First-principles data

| Compound | Space group | System | Functional | Result |
|---|---|---|---|---|
| Ba5Se4Te | I4/m | on the lattice of Sr5Se4Te | r2SCAN meta-GGA | mean distance to the closest neighbouring atom 3.133 angstrom; average distance from the Ba site to its 6 nearest neighbors 3.184 angstrom |
| LaTiSiGe2 | No. 119 | on the lattice of LaTiAlGe2 | r2SCAN meta-GGA | mean distance to the closest neighbouring atom 2.754 angstrom; average distance from the Si site to its 8 nearest neighbors 2.785 angstrom |
| In2Ga5P6Sb | No. 160 | on the lattice of In2Ga5As6Sb | r2SCAN meta-GGA | mean distance to the closest neighbouring atom 2.467 angstrom; average distance from the P site to its 4 nearest neighbors 2.516 angstrom |
| BiGaF6 (bismuth gallium fluoride) | No. 148 | on the lattice of BiInF6 | DFT (PBEsol) | mean distance to the closest neighbouring atom 1.963 angstrom; average distance from the Ga site to its 6 nearest neighbors 1.918 angstrom |
| Pb2Ge3C | No. 44 | on the lattice of Sn2Ge3C | DFT (PBEsol) | mean distance to the closest neighbouring atom 2.217 angstrom; average distance from the Pb site to its 4 nearest neighbors 2.667 angstrom |
| FrAu3S2 (francium gold sulfide) | No. 164 | on the lattice of FrAg3S2 | r2SCAN meta-GGA | mean distance to the closest neighbouring atom 2.585 angstrom; average distance from the Au site to its 2 nearest neighbors 2.347 angstrom |
| AgInGa4S4Se4 | P-42m | +2.25% shear strain between [110] and [001] | HSE06 hybrid DFT | mean distance to the closest neighbouring atom 2.399 angstrom; minimum first-shell distance around In 2.473 angstrom; maximum distance from In to its first-shell neighbors 2.481 angstrom |
| beta-GaS | No. 194 | +2.25% shear strain between [1-100] and [11-20] | HSE06+D3 | mean distance to the closest neighbouring atom 2.320 angstrom; minimum first-shell distance around S 2.320 angstrom; maximum distance from S to its first-shell neighbors 2.335 angstrom |
| In5PAs4 | No. 119 | +2.4% biaxial strain in the (001) plane, other dimensions held | r2SCAN meta-GGA | mean distance to the closest neighbouring atom 2.664 angstrom; minimum first-shell distance around In 2.626 angstrom; maximum distance from In to its first-shell neighbors 2.682 angstrom |
| Ag-Cu-Sn compound AgCu2Sn | No. 119 | on the lattice of AgCu2Al | r2SCAN meta-GGA | mean distance to the closest neighbouring atom 2.642 angstrom; average distance from the Sn site to its 12 nearest neighbors 2.680 angstrom |
| NbNiGe (niobium nickel germanide) | No. 129 | on the lattice of ZrNiGe | r2SCAN meta-GGA | mean distance to the closest neighbouring atom 2.549 angstrom; average distance from the Nb site to its 9 nearest neighbors 2.826 angstrom |
| LuMgNO | No. 123 | on the lattice of LuFeNO | r2SCAN meta-GGA | mean distance to the closest neighbouring atom 2.157 angstrom; average distance from the Mg site to its 6 nearest neighbors 2.280 angstrom |
| NaLi2AcP2 | P-3m1 | -4.5% biaxial strain in the (0001) plane, other dimensions held | r2SCAN meta-GGA | mean distance to the closest neighbouring atom 2.636 angstrom; minimum first-shell distance around P 2.519 angstrom; maximum distance from P to its first-shell neighbors 3.098 angstrom |
| tetragonal KN3 | - | -3% uniaxial strain along [100], other dimensions held | r2SCAN meta-GGA | mean distance to the closest neighbouring atom 1.605 angstrom; minimum first-shell distance around N 1.175 angstrom; maximum distance from N to its first-shell neighbors 1.175 angstrom |
| ScGaN2 (scandium gallium nitride) | No. 156 | -4.5% uniaxial strain along [1-100], other dimensions held | r2SCAN meta-GGA | mean distance to the closest neighbouring atom 1.958 angstrom; minimum first-shell distance around Ga 1.926 angstrom; maximum distance from Ga to its first-shell neighbors 1.992 angstrom |
| Ta-Al compound Ta2Al3 | No. 12 | on the lattice of V2Al3 | r2SCAN meta-GGA | mean distance to the closest neighbouring atom 2.613 angstrom; average distance from the Ta site to its 9 nearest neighbors 2.689 angstrom |